Computed values

According to DFT-HSE06, SrLaNbVO6 (Pc) has a formation enthalpy of -3.1 eV per atom.
According to DFT-r2SCAN, orthorhombic Mg₂FeGa₃S₈ (Imm2) has a formation enthalpy of -0.9 eV per atom.
According to DFT-r2SCAN, rhombohedral Sr₂MnSnO₆ (R-3) has a formation enthalpy of -2.5 eV per atom.
At the r²SCAN+rVV10 level, triclinic CsHSO₄ (caesium hydrogen sulfate) (P-1) shows a formation enthalpy of -1.7 eV per atom. Experiment gives CsHSO4 (orthorhombic) a formation enthalpy of -1145 kJ/mol, or -1.695 eV/atom (298 K).
According to r²SCAN+rVV10, rhombohedral NdSb₇Te₂ (R-3m) has a formation enthalpy of -0.3 eV per atom.
According to r²SCAN+U, CrVO(PO4) (C2/c) has a formation enthalpy of -2.5 eV per atom.
At the rev-vdW-DF2 level, monoclinic PdIF (Pc) shows a formation enthalpy of -0.7 eV per atom.
According to DFT-PBE, hexagonal LiB₉ (P6₃/mmc) has a formation enthalpy of 0.2 eV per atom.
According to r²SCAN+U, rhombohedral CrCl₂ (chromium dichloride) (R-3) has a formation enthalpy of -1.3 eV per atom. When CrCl2 (orthorhombic, Pnnm) is measured, the formation enthalpy is -94.5 kcal/mol (298 K).
At the DFT-r2SCAN level, monoclinic BaAlBO₄ (P2₁/c) shows a formation enthalpy of -3.1 eV per atom.
At the DFT-r2SCAN level, cubic Ni₂FeSe₄ (Fd-3m) shows a formation enthalpy of -0.4 eV per atom.
At the r²SCAN+U level, monoclinic LiCoAlO₄ (C2/c) shows a formation enthalpy of -2.2 eV per atom.